First-principles data

* gas-phase dissociative electron attachment e⁻ + MoCpH → MoCp + H⁻: PBE0-D3(BJ)//ωB97X-D3(BJ) (remark: not checked against measurements; a ground state's spin is unsure) thermochemical threshold at 0 K 2.41 eV
* surface step H2O* + Cl* → HCl* + OH* on the Al/Ir-terminated (110) face of IrAl: harmonic transition-state theory on optB88-vdW//rev-vdW-DF2 (remark: the same calculation in rev-vdW-DF2 missed its lab check on barriers; no saddle, and the path may rise further) log10 of the forward rate constant in s⁻¹ at 200 °C, per site at unit coverages 3.4, log10 of the forward rate constant in s⁻¹ at 300 °C, per site at unit coverages 4.8, log10 of the forward rate constant in s⁻¹ at 400 °C, per site at unit coverages 5.8, log10 of the reverse rate constant in s⁻¹ at 300 °C, per site at unit coverages 9.9